Computed values

We ran r2SCAN+rVV10 on a C atom (in C7H13N2Zr; bonded to 3 H and N; one of 2 alike) of the adsorbed product of the step O-Zr(C5H5)(NMe2)2* + NH3 → O-Zr(C5H5)(NH2)(NMe2)* + HNMe2 (earlier: ZrCp(NMe2)3 binds at O-H and loses NMe2 as HNMe2) on low-cristobalite SiO₂ (101) facet terminated by single silanols at 4.9/nm² (θ = 0.61 nm⁻²) (remark: the product may have lower forms) and found that its shortest bond length C-H is 1.09 Å, its longest bond length C-H is 1.10 Å, its bond length C-N is 1.44 Å and its height above the adsorbate-free surface's top heavy atom is 3.8 Å. When a C atom (in C4H13HfN2O; bonded to 3 H and N; one of 4 alike) of the adsorbed product of the step O-Hf(NMe2)3* + H2O → O-Hf(NMe2)2(OH)* + HNMe2 (earlier: Hf(NMe2)4 binds at O-H and loses NMe2 as HNMe2) on hydroxylated monoclinic HfO2(-111), with 2.3 terminal OH and 2.3 bridging OH per nm² (coverage 0.76 per nm²) is calculated with r2SCAN+rVV10 (remark: the product may have lower forms), the shortest bond length C-H is 1.09 Å, the longest bond length C-H is 1.10 Å, the bond length C-N is 1.48 Å and the height above the adsorbate-free surface's top heavy atom is 1.1 Å. When a C atom (in C4H10Ga; bonded to 2 H, C and Ga; one of 2 alike) of reacted GaEt3 (split into C4H10Ga (on Si) and C2H5 (on Si)) on bare Si(100), with buckled dimers (p(2×2)) (coverage 0.85 per nm²) is calculated with r2SCAN+rVV10 (remark: other products may be lower), the shortest bond length C-H is 1.09 Å, the longest bond length C-H is 1.10 Å, the bond length C-C is 1.53 Å, the bond length C-Ga is 1.97 Å and the height above the adsorbate-free surface's top heavy atom is 3.0 Å. When a C atom (bonded to 3 H and C) of intact adsorbed EtI on Mo(110) (clean surface) (θ = 0.89 nm⁻²) is calculated with r2SCAN+rVV10 (remark: at best metastable, as a reacted form is lower), the shortest bond length C-H is 1.09 Å, the longest bond length C-H is 1.11 Å, the bond length C-C is 1.49 Å and the height above the adsorbate-free surface's top heavy atom is 3.3 Å. When a C atom (bonded to 3 H and C) of intact adsorbed EtOH on bare Ru(0001) (coverage 0.99 per nm²) is calculated with r2SCAN+rVV10, the shortest bond length C-H is 1.09 Å, the longest bond length C-H is 1.10 Å, the bond length C-C is 1.50 Å and the height above the adsorbate-free surface's top heavy atom is 3.3 Å. When a C atom (in C6H18N3Si; bonded to 3 H and N; one of 6 alike) of reacted SiH(NMe2)3 (split into C6H18N3Si (on O) and H (on Ga)) on OH-terminated amorphous InGaZnO₄ (6.9 OH nm⁻²) (θ = 0.86 nm⁻²) is calculated with r2SCAN+rVV10 (remark: one small patch, and a learned potential made the glass; the surface is metastable, as it has a lower form; other products may be lower), the shortest bond length C-H is 1.09 Å, the longest bond length C-H is 1.10 Å, the bond length C-N is 1.45 Å and the height above the adsorbate-free surface's top heavy atom is 2.8 Å. We ran r2SCAN+rVV10 on a C atom (in C12H33HfN4; bonded to 2 H, N and C; C-N 1.46 Å, C-C 1.53 Å; one of 3 alike) of reacted Hf(NEtMe)4 (turned into C12H33HfN4 (with H from the slab, on O)) on OH-terminated amorphous Al₂O₃ (7.2 OH nm⁻²) (θ = 0.45 nm⁻²) (remark: one small patch, and a learned potential made the glass; the surface is metastable, as it has a lower form; other products may be lower) and found that its shortest bond length C-H is 1.09 Å, its longest bond length C-H is 1.11 Å and its height above the adsorbate-free surface's top heavy atom is 4.3 Å.